DFT results

With DFT-PBEsol, we obtain for orthorhombic Ga3AlN2As2 [Cmm2] (with the lattice vectors of Ga3AlN2P2) a density of states within about 0.2 eV of the Fermi level of 0.137 states/eV per atom.

Calculations on monoclinic ordered NiGe0.5Si0.5 [P2_1] ((001) biaxial strain, ε∥ = +1%, ε⊥ = 0) with DFT-PBEsol yield a density of states within about 0.2 eV of the Fermi level of 0.368 states/eV per atom, an energy relative to the unstrained cell of 2.628 meV/atom and a mean in-plane stress, positive in tension of 3.523 GPa.

Calculations on tetragonal Co2PtPdSi2 [P-4m2] (+3% [001] uniaxial strain) with DFT-PBEsol yield a density of states within about 0.2 eV of the Fermi level of 0.524 states/eV per atom, an energy relative to the unstrained cell of 10.28 meV/atom and a uniaxial stress, positive in tension of 7.787 GPa.

With DFT (LDA), we obtain for Ga3Te [Fm-3m] a density of states within about 0.2 eV of the Fermi level of 0.538 states/eV per atom.

With DFT-PBEsol, we obtain for rhombohedral BiSbTe3 [R3m] (at p = 8 GPa) a density of states within about 0.2 eV of the Fermi level of 0.469 states/eV per atom.

Calculations on hexagonal ordered CuTe0.5Se0.5 [P-6m2] ((0001) biaxial strain, ε∥ = -3%, ε⊥ = 0) with MS2 yield a density of states within about 0.2 eV of the Fermi level of 0.481 states/eV per atom, an energy relative to the unstrained cell of 24.12 meV/atom and a mean in-plane stress, positive in tension of -7.619 GPa.

Calculations on hexagonal HfMoN2 [P-6m2] with RPBE yield a density of states within about 0.2 eV of the Fermi level of 0.450 states/eV per atom and a mean Fermi velocity of 4.389 10⁵ m/s.

With DFT (LDA), we obtain for monoclinic Ni3Ag3Sn2 [Pm] ((001) in-plane biaxial strain of +3%) a density of states within about 0.2 eV of the Fermi level of 0.530 states/eV per atom, an energy relative to the unstrained cell of 18.73 meV/atom and a mean in-plane stress, positive in tension of 6.107 GPa.

Calculations on orthorhombic HfNb3Si4 [Pmm2] with DFT (r2SCAN) yield a density of states within about 0.2 eV of the Fermi level of 0.437 states/eV per atom.

Calculations on hexagonal CaPb2 [P6_3/mmc] with r2SCAN+SOC yield a density of states within about 0.2 eV of the Fermi level of 0.361 states/eV per atom.

With DFT-PBE, we obtain for orthorhombic ordered W0.5Mo0.5 [Cmmm] a density of states within about 0.2 eV of the Fermi level of 0.547 states/eV per atom, a mean Fermi velocity of 7.598 10⁵ m/s and an energy relative to the Ama2 structure of -85.31 meV/atom.

With DFT (r2SCAN), we obtain for cubic Pt3Au [Pm-3m] a density of states within about 0.2 eV of the Fermi level of 0.969 states/eV per atom, a mean Fermi velocity of 4.254 10⁵ m/s, a shear modulus (Hill average) of 53.00 GPa, a Young's modulus (Hill average) of 147.8 GPa, an elastic constant C11 of 282.6 GPa and an elastic constant C12 of 210.6 GPa.